formula	system	method	remark	result
amorphous SiO2 with 4.1 OH per nm²	band of the Si-O stretch of O bonded to Hf and Si (mixed with the C-C stretch of CH3 bonded to C; the higher in wavenumber of 2 such; 2 modes per cell) at the reacting site after the step O-H* + (O)2Hf(NEtMe)2* → (O)3Hf(NEtMe)* + HNEtMe (earlier: Hf(NEtMe)4 binds at O-H and loses NEtMe as HNEtMe, then the grafted group loses NEtMe as HNEtMe to another O-H), 1.5 nm² cell	GGA-PBEsol	not checked against measurements; one small patch, and a learned potential made the glass; the product may have lower forms; rough, from few k-points	in-plane infrared intensity Ix + Iy per cell 70 km/mol
(0001) surface of β-Si3N4 bearing 6.0 NH2 and 6.0 NH per square nanometer	band of the antisymmetric Si-N stretch of NH bonded to two Si (one mode per cell) at the reacting site after the step N-H* + Hf(NMe2)4 → N-Hf(NMe2)3* + HNMe2, 1.5 nm² cell	rev-vdW-DF2	not checked against measurements; the product may have lower forms	infrared intensity per cell for polarization perpendicular to the surface 1.9 km/mol